Simulation summary

SrCu16Cd7Sn8S32 (I-42m) by r2SCANh => density 4.68 g/cm³, energy above competing phases 13 meV/atom
thiospinel NiRh₂S₄ by r2SCAN => density 5.73 g/cm³, energy above competing phases -2 meV/atom, cohesive energy 4.48 eV/atom, states at Fermi level 0.49 per eV per atom
Cu₂LiS₄Sb (#121) by r2SCAN => density 3.97 g/cm³, energy above competing phases 14 meV/atom, cohesive energy 3.50 eV/atom
Br₂C₂N₂O₂ (#14) by r2SCAN+rVV10 => density 2.78 g/cm³, energy above competing phases 413 meV/atom, cohesive energy 4.33 eV/atom
ThMn2Co3 (P6/mmm) by r2SCAN => density 9.46 g/cm³, energy above competing phases 109 meV/atom, cohesive energy 4.50 eV/atom, states at Fermi level 0.96 per eV per atom
FeIn₁₇Mo₃O₃₆ (#1) by r2SCAN => density 6.84 g/cm³, energy above competing phases 39 meV/atom, cohesive energy 4.75 eV/atom
CuGa₂La (#63) by r2SCAN => density 6.98 g/cm³, energy above competing phases 14 meV/atom, cohesive energy 3.98 eV/atom, states at Fermi level 0.56 per eV per atom
PbS₂ (#140) by r2SCAN => density 6.29 g/cm³, energy above competing phases 44 meV/atom